[DFT-PBEsol] W2CO (No. 156), (11-20) facet, 5.9 Å thick film: density of states N(E) averaged over approximately E_F ± 0.2 eV = 0.403 states/eV per atom
[DFT-PBE] θ-CuGa2 (P4/mmm), Pt substituting for Cu, 1 in 8: density of states N(E) averaged over approximately E_F ± 0.4 eV = 0.258 states/eV per atom